## KLi4TaO5 (potassium lithium tantalum oxide) (P-1)
mBJ results
remark: doubtful
hole mass (harmonic mean over directions): 2.774 m_e

## Al2Ga4SbPAs4 (C2)
GGA-PBE results
hole mass (harmonic mean over directions): 0.137 m_e

## Al3PAs2 (P3m1)
r²SCAN+D3(BJ) results
hole mass (harmonic mean over directions): 0.300 m_e

## MoWS2Se2 (Pm), atomically thin sheet, layer count 1
PBE+D3(BJ) results
hole mass (harmonic mean over directions): 0.527 m_e